[ωB97M(2)//PBE0-D3(BJ)] gas-phase reaction TiPhCl3 → TiCl3 + Ph (remark: not checked against measurements): bond dissociation energy at 298 K (as an enthalpy) = 266.7 kJ mol⁻¹